Li₃NaSe₄Zr in No. 215 / HLE16 (remark: doubtful) / hole eff. mass (directional harmonic avg.): 2.535 mₑ
Mg5SSeTe3 in R3m / r²SCAN+D3(BJ)-ATM / hole eff. mass (directional harmonic avg.): 0.590 mₑ
ordered In₀.₇₅Ga₀.₂₅Te₀.₂₅Se₀.₇₅ in No. 6 / r²SCAN+D3(BJ) / hole eff. mass (directional harmonic avg.): 0.735 mₑ
Br₃I₃InNa₂Sb in No. 1 / DFT (PBEsol) / hole eff. mass (directional harmonic avg.): 0.319 mₑ / G_VRH: 4.44 GPa / Young's modulus (Voigt–Reuss–Hill average): 12.07 GPa / maximum phonon frequency at Γ (simulation cell): 159.1 cm⁻¹ / energy relative to the composition-weighted average of Na₂InSbI₆ and Na₂InSbBr₆ in their R3 forms: 9.989 meV/atom / isotropic Poisson ratio (VRH): 0.358
BCu₂GaS₄ in No. 82 / DFT-LDA / hole eff. mass (directional harmonic avg.): 0.856 mₑ / energy relative to the composition-weighted average of CuBS₂ and CuGaS₂ in their I4̄2d forms: 10.07 meV/atom
AgIO₃ in No. 160 / vdW-DF3-opt2 / hole eff. mass (directional harmonic avg.): 0.414 mₑ
Sn6SiS8 in F-43m / DFT-LDA (remark: doubtful) / hole eff. mass (directional harmonic avg.): 1.673 mₑ
Al₄As₃Ga₂P₃ in No. 25 / TASK / hole eff. mass (directional harmonic avg.): 0.331 mₑ